Simulation summary

1. wurtzite AlN, Ge diffusing interstitially, q=0: RPA+ on HSE06's orbitals (remark: r2SCAN's value in the smaller cell, where this and the later corrections are taken, differs from the larger cell's by 0.27 eV; this method missed its lab check) migration barrier (within the (0 0 1) plane) 1.14 eV
2. Sb3O4Cl in P2/c, (210) surface plane, top layer SbOCl, then Sb: r2SCAN surface energy 0.26 J/m2
3. LaScGe in I4/mmm, (103) surface plane, top layer a half-occupied layer of Sc, then Ge: r2SCAN outer atoms move out from slab middle (Sc) -0.12 Å
4. low quartz (SiO2), substitutional C impurity at the Si site (CSi): PBE0 (remark: some electrons of C_Si(-2) may be the host's own; the host may rearrange around C_Si(-2)) transition level above valence band (0/-2) 8.01 eV